According to DFT (r2SCAN), an ordered substitutional alloy with In occupying 1/8 of the Al sites in aluminum nitride (AlN) (P6₃mc, No. 186) (wurtzite, charge-neutral Al₇InN₈ supercell, space group P3m1, uniaxial tension along [0001], other stress components relaxed) has a length of the most stretched Al–N bond at 12.5% tensile strain of 2.230 angstrom, a length of the most stretched Al–N bond at 14% tensile strain of 2.365 angstrom and a length of the most stretched Al–N bond at 15% tensile strain of 2.428 angstrom.

At the ωB97M-V//ωB97X-D3(BJ) level, gaseous Al(OSiH3) (name: (siloxo)aluminium) (remark: not checked against measurements) shows an ionization energy without geometry relaxation of 9.20 eV and a first adiabatic ionization energy of 9.00 eV.

At the harmonic transition-state theory on RPBE//rev-vdW-DF2 level, the reaction RhCl(CO)2* + Si* → Rh(CO)2* + SiCl* on Si-terminated MnP-type RhSi(011) (axes b < a < c) shows a log10 of the forward rate constant in site⁻¹ s⁻¹ at 200 °C and unit coverages of 8.2, a log10 of the forward rate constant in site⁻¹ s⁻¹ at 300 °C and unit coverages of 9.2, a log10 of the forward rate constant in site⁻¹ s⁻¹ at 400 °C and unit coverages of 9.9 and a log10 of the reverse rate coefficient in s⁻¹ per surface site at 300 °C, for unit coverages of the reacting species of 2.3.

According to r2SCAN+rVV10//rev-vdW-DF2, the elementary step BH₃* + F* ⟶ BH₂* + HF* on F-precovered Mo(110) at 10.7 F per nm² (supercell area of 1.12 nm²) (remark: the same calculation in rev-vdW-DF2 missed its lab check on clean surfaces' barriers; the layer rearranges into a higher form than its reference, and a lower one may exist; an adsorbed state may be short-lived; the layer has a lower arrangement that the search missed) has an Ea,rev (from separately adsorbed products) of 0.84 eV.

According to DFT (r2SCAN), AlN:Sc (41.7 cat%), layered hexagonal structure with the layers fixed flat (pinned to the wurtzite polymorph's (0001) surface mesh, biaxial in-plane strain of 0%, cation disorder from a single Al₂₈Sc₂₀N₄₈ SQS) (remark: not checked against measurements) has a relative energy (wurtzite film = 0) of 187.8 meV per formula unit.

According to rev-vdW-DF2, solid Cu(C7H10)(C5F7O2) (C7H10 has SMILES C=C(C)C#CCC, C5F7O2 has SMILES O=C(C(F)=C([O-])C(F)(F)F)C(F)(F)F) (molecular crystal, space group P21/c, Z = 4 in the primitive cell) (remark: this method missed its lab check on differences between like compounds; melting and decomposition are ignored; this method overstates metal-organics' vapor pressures, on average over tenfold; this functional's sublimation energies depend on the pseudopotentials) has a vapour pressure at 25 °C expressed as log₁₀(p/Pa) of -0.9, a vapour pressure at 75 °C expressed as log₁₀(p/Pa) of 1.8, a vapour pressure at 125 °C expressed as log₁₀(p/Pa) of 3.8 and a temperature giving 1 Torr saturation vapor pressure over the solid of 354 K.

At the RPBE//r2SCAN+rVV10 level, the reaction SiCl2(g) → SiCl2* (addition to dangling bonds; the Si atom bridges the two sites) at the two atoms of one dimer (bare Si and bare Si) on otherwise Cl-covered Si(001)-2×1 (2.36 nm² cell) (remark: r2SCAN+rVV10 missed its lab check on barriers; a barrierless path may exist; a lower path may exist; the saddle may be that of another motion) shows a surface reaction barrier from the adsorbed reactant, E_act of 0.13 eV, a transition state energy with respect to the isolated reactants of -0.56 eV and an energy barrier of the reverse step of 0.80 eV.

According to r2SCAN on HSE06 geometries, Al_Ti in rutile (titania) (charge 0, spin 1/2, about C1 symmetry, nucleus: Ti with 6 O at 1.82 to 2.16 Å, 2.16 Å from the atom with the most spin) has a ⁴⁷Ti quadrupolar coupling constant of 21.7 MHz and a Voronoi atomic spin population ρ of -0.017 electrons.

At the LC-ωPBE-D3(BJ)/SMD//B3LYP-D4 level, the aqueous cleavage of the Ge-H bond of GeH(GeH3)2-H (a cluster model of germanium) by water (helped by NH3) (microsolvated by 3 additional H2O, c(etchant) = 1 mol/L, direct path without an adduct) (remark: this method missed its lab check) shows a Gibbs energy change ΔG for forming the prereaction complex from the separated reactants at 25 °C of 23.6 kJ/mol, a Gibbs energy of the activated complex minus that of the isolated reactants at 25 °C (Ge–O formation and Ge–H rupture with transfer of hydrogen) of 147.0 kJ/mol and a G(product complex) − G(separated reactants) at 25 °C of 26.1 kJ/mol.

At the r2SCAN + one-dimensional multiphonon theory with HSE06 coupling level, Ir_Ga in IGZO (InGaZnO₄) (P2/m, No. 10) (ordered cation arrangement, net magnetization 1 μB (q = +3), 0 μB (q = +2)) (remark: one charge would lose its carrier to a band; other routes probably dominate; such values missed their lab check badly, and real capture can be far faster) shows an electron capture cross section by direct multiphonon emission at room temperature for the defect in charge state +3 of 2.2e-24 cm².

According to optB88-vdW//rev-vdW-DF2, the step c-[CH₂CH₂CH₂CH₂CH₂CH](ad) → c-[CH₂CH₂CH₂CH₂CHCH](ad) + H(ad) on the Si-terminated (112) facet of tetragonal-phase MoSi₂ (remark: not checked against measurements) has a reaction energy with each species adsorbed separately of 0.32 eV.

According to ωB97M-V//ωB97X-D3(BJ), the gas-phase dissociative electron attachment e⁻ + ZrCpF2 → ZrF2 + Cp⁻ (remark: not checked against measurements; a ground state's spin is unsure) has a thermochemical threshold at 0 K of 2.91 eV.

According to LAK on r2SCAN geometries, an O atom (bonded to 3 In and 1 Ga at 1.88 to 2.23 Å) in amorphous In-Ga-Zn oxide (In:Ga:Zn = 5:1:3) (defect-free, quenched sample 3) (remark: such values missed their lab check; a learned potential made the glass) has a C_Q (e²qQ/h) of ¹⁷O of -2.23 MHz.

At the transition-state theory on r2SCAN+rVV10 level, the reaction O-[C3H9Si]* + Hf(NMe2)4 → O-Hf(NMe2)3* + [C3H9Si]NMe2 (Hf(NMe2)4 = tetrakis(dimethylamido)hafnium) at a full inhibitor layer of (dimethylamino)trimethylsilane (bound by SiMe3(NMe2) + H* → SiC3H9* + C2H7N; 2.7 per nm²) on a-MoO₃ surface (4.1 OH nm⁻²) representing the native oxide of molybdenum (1.46 nm² slab cell, gas phase at 10 Pa) (remark: not checked against measurements; a structure isn't fully relaxed; from a constrained structure, not a true saddle; one patch of a glass that a learned potential made; with estimated vibrations) shows a log10 of the prefactor of the reaction from the adsorbed state in s⁻¹ at 250 °C of 11.8 and a log10(k/s⁻¹) from the adsorbed state at 250 °C of -9.9.

According to DFT (PBEsol), Au2 Y3 (P4/mbm, No. 127) (cell and coordinates from the r²SCAN meta-GGA) has a ballistic conductance per unit area across the (001) plane of 0.376 ×10¹⁵ S/m², a ballistic conductance per unit area across the (100) plane of 0.315 ×10¹⁵ S/m², a ballistic conductance per unit area across the (110) plane of 0.300 ×10¹⁵ S/m², a ballistic conductance per unit area across the (101) plane of 0.374 ×10¹⁵ S/m² and a ballistic conductance per unit area across the (111) plane of 0.368 ×10¹⁵ S/m².

According to r2SCAN+rVV10, polar o-HfO₂ with 6.25% of the cations replaced by Sr, placed by filling adjacent cation planes normal to its b axis in turn, and 3.12% of the O sites vacant for compensation (stress-free Hf₃₀Sr₂O₆₂ supercell, uniform ferroelectric switching through the tetragonal phase) (remark: not checked against measurements; the tetragonal structure is no minimum here, so the path may pass by others) has an energy barrier for polarization reversal of 100.2 meV per formula unit, a relative energy of the reversed state (initial state = 0, dopants not redistributed) of 47.3 meV per formula unit and a half of the polarisation reversal 2P_s along the c-axis of 43.6 μC/cm².